Calculated properties

Within HSE06, O-deficient site (V_O) with added F close to the a-HfO2/a-InGa3Zn2O8 interface (within non-crystalline InGa3Zn2O8, 0.7 Å from interface no. 2) (remark: one site in one model; not checked against measurements) is found to have an E_bind of F (isolated-atom reference, positive = stable against loss of the atom), same charge +1 with and without the atom of 6.11 eV. C_O with an additional F near the a-SiO2/a-InGaZnO4 interface, model 2 (within non-crystalline InGaZnO4, 2.0 Å from interface no. 1) was studied in HISS (remark: one site in one model; includes a wider rearrangement of the stack; an unsure charge correction; not checked against measurements), where its E_bind of F (isolated-atom reference, positive = stable against loss of the atom), same charge +3 with and without the atom equals 4.28 eV, its energy gain on capture of a free F atom (positive if bound), Fermi level at the a-InGaZnO4 valence band maximum equals 0.56 eV and its detachment energy of fluorine as a free atom when the Fermi level lies at midgap of amorphous InGaZnO4 equals 2.33 eV. O-deficient site (V_O) with added F close to the a-HfO2/a-InGaZnO4 interface (within non-crystalline HfO2, 1.1 Å from interface no. 1) was studied in HSE06 (remark: one site in one model; a nearby site is lower; a lower state of another sort isn't counted; a lower structure may be missing; includes a wider rearrangement of the stack; not checked against measurements), where its energy gain on capture of a free F atom (positive if bound), Fermi level at the a-InGaZnO4 valence band maximum equals 3.98 eV, its detachment energy of fluorine as a free atom when the Fermi level lies at midgap of amorphous InGaZnO4 equals 5.29 eV and its fluorine binding energy (positive when bound, relative to the free atom) for EF at the bottom of the conduction band of amorphous InGaZnO4 equals 6.60 eV. a Ga dangling bond (backed by two As and one O) with added F near the interface of Al2O3 on cation-terminated In0.5Ga0.5As(001) (depth 0.4 Å in In0.5Ga0.5As from interface 1, upper cation-terminated In0.5Ga0.5As(001)/Al2O3 interface) was studied in r²SCAN (remark: one site in one model; the site was built around H, so may be tight; a lower structure may be missing; not checked against measurements), where its E_bind of F (isolated-atom reference, positive = stable against loss of the atom), same charge 0 with and without the atom equals 5.41 eV, its energy gain upon attaching an isolated fluorine atom with the electron chemical potential at the VBM of In0.5Ga0.5As equals 4.85 eV, its F binding energy Eb (free-atom reference, positive if bound, EF at In0.5Ga0.5As midgap) equals 4.95 eV and its energy released on binding a free F atom with the Fermi level at the bottom of the In0.5Ga0.5As conduction band equals 5.05 eV.